Simulation summary

Crystal  Space group  Case  Functional  Remark  Lattice thermal conductivity at 300 K for a defect concentration of 1 × 10²¹ cm⁻³ [W/m·K]
3C-silicon carbide  No. 216  Y at the C position (YC), charge state +3, off-center Y, free-carrier scattering neglected  r2SCAN + T-matrix and Boltzmann transport  this method missed its lab check on dopants that give free carriers; the defect's scattering is probably a little low; may not be converged in the phonon mesh; rough, as it's largely extrapolated to long waves  49.7